{"compound": "triclinic C20H30N8O8", "space_group": "P-1", "method": "r2SCAN+rVV10 shifted to the HSE06 gap", "direct absorption edge (α = 1 μm⁻¹) [eV]": 3.20, "calculated absorption onset energy minus bandgap [eV]": 0.08, "direct absorption edge (α = 10 μm⁻¹) [eV]": 4.02, "absorption coefficient at 589 nm from direct transitions [per μm]": 0.00, "photovoltaic efficiency limit of a 0.5 μm film from direct optical transitions [%]": 2.6}
{"compound": "Ca2Ni3ZnGe4", "space_group": "P-4m2", "method": "DFT (r2SCAN)", "worst-axis resistivity scaling figure of merit ρ0 × λ [×10⁻¹⁶ Ω m²]": 19.5}
{"compound": "Ni4Rh5", "space_group": "I4/mmm", "method": "r2SCAN + SOC", "μ_orb of Ni (spins ∥ c) [μB]": 0.050, "orbital magnetic moment of nickel with spins along the a axis [μB]": 0.055}
{"compound": "monoclinic La2Mg3Ru2", "space_group": "C2/m", "method": "DFT (r2SCAN)", "mean atoms-in-molecules (AIM) basin volume for La [Å^3]": 24.5, "mean atoms-in-molecules (AIM) basin volume for Mg [Å^3]": 13.0, "mean atoms-in-molecules (AIM) basin volume for Ru [Å^3]": 38.5}
{"compound": "orthorhombic Cr6FeRh5", "space_group": "Immm", "method": "DFT (r2SCAN)", "electric field gradient (EFG) Vzz at iron nuclei [×10²¹ V/m²]": 2.47, "EFG asymmetry (Fe)": 0.38}
{"compound": "Ba2RhPtGa", "space_group": "P4/nmm", "method": "DFT (r2SCAN)", "mean atoms-in-molecules (AIM) basin volume for Ba [Å^3]": 29.8, "mean atoms-in-molecules (AIM) basin volume for Rh [Å^3]": 21.6, "mean atoms-in-molecules (AIM) basin volume for Pt [Å^3]": 40.5, "mean atoms-in-molecules (AIM) basin volume for Ga [Å^3]": 25.6}
{"compound": "Li4NiRuO6", "space_group": "C2", "method": "r2SCAN+U", "atomic volume [Å^3/atom]": 8.7}
{"compound": "trigonal BaAl2GeSi", "space_group": "P3m1", "method": "DFT (r2SCAN)", "⟨q_Bader⟩(Ba) [e]": 1.24, "⟨q_Bader⟩(Al) [e]": 1.73, "⟨q_Bader⟩(Ge) [e]": -2.30, "⟨q_Bader⟩(Si) [e]": -2.40}
{"compound": "monoclinic Sr3PdSn3", "space_group": "C2/m", "method": "DFT (r2SCAN)", "worst-axis resistivity scaling figure of merit ρ0 × λ [×10⁻¹⁶ Ω m²]": 59.1}
{"compound": "Ti3AgN", "space_group": "Cmcm", "method": "DFT (r2SCAN)", "free-carrier plasma energy without interband screening [eV]": 2.92, "smallest principal value of unscreened ħω_p [eV]": 2.21, "lowest-energy plasmon [eV]": 14.10, "quasi-static Q_LSPR (−ε1/ε2) at 633 nm": 0.16, "solar absorptance at zero transmittance [%]": 44, "visible light transmission (VLT) through a 10 nm film [%]": 26}
{"compound": "tetragonal K7Au3O2", "space_group": "I4/mmm", "method": "r2SCAN shifted to the HSE06 gap", "long-wavelength refractive index": 2.02, "optical dielectric constant": 4.09, "optical constant n at 589 nm": 2.23, "Δn (long-wavelength limit)": 0.034, "optical anisotropy Δn (589 nm)": 0.141, "direct absorption edge (α = 1 μm⁻¹) [eV]": 1.64}
{"compound": "cubic Ni4PdAu", "space_group": "F-43m", "method": "DFT (r2SCAN)", "magnitude of the Ni spin magnetic moment with spin-orbit coupling [μB]": 0.60, "total spin moment (SOC included) [μB per formula unit]": 2.32}